Calculated properties

rev-vdW-DF2 run on reaction Me-amd* → CH3NC(CH2)NCH3* + H* on Ru(10-11), Me-amd: N,N'-dimethylacetamidinate finished: carbon-hydrogen distance in the activated complex (bond being broken) = 1.42 Å, magnitude of the imaginary vibrational wavenumber at the saddle point, slab kept rigid = 716 cm⁻¹, total net Bader charge of the adsorbed species in the TS geometry = -0.77 e, ZPE correction to Ea,fwd = -0.17 eV